{"compound": "Fe2Ni9As (iron nickel arsenide)", "space_group": "P4/mmm, tetragonal", "method": "DFT-PBEsol", "a-axis lattice constant [angstrom]": 3.505, "c-axis lattice parameter [angstrom]": 10.53, "ρ [g/cc]": 9.177, "average nearest-neighbor distance [angstrom]": 2.461}
{"compound": "Cu4BeZnGe2Se6Te2", "space_group": "Pm, monoclinic", "system": "+0.8% biaxial strain in the (001) plane", "method": "DFT-r2SCAN", "a-axis lattice constant [angstrom]": 7.001, "b [angstrom]": 7.939, "c-axis lattice parameter [angstrom]": 6.941, "ρ [g/cc]": 5.525, "average nearest-neighbor distance [angstrom]": 2.401, "shortest Cu nearest-neighbour distance [angstrom]": 2.403}